Computed values

compound & space group & theory & remark & ΔH_mix relative to Pd₈Si (I4/mmm) and Pt₈Si (I4/mmm) [meV per atom] \\
\hline
Pd₂Pt₆Si & Immm & PET-MAD-S 1.6 (machine-learned potential) & doubtful: the cell and its end members may not have kept one structure & -10.07 \\